Simulation summary

| formula | symmetry | case | method | strain-induced change in total energy [meV atom⁻¹] | mean in-plane normal stress in the tension-positive convention [GPa] |
|---|---|---|---|---|---|
| HfZrTiNi4As3P | Pm | +1% biaxial strain in the (001) plane | MACE-MPA-0 (machine-learned potential) | 2.071 | 2.126 |
| Au4InSb3 | Cmmm | +0.75% biaxial strain in the (010) plane | MACE-MPA-0 (machine-learned potential) | 1.101 | 0.961 |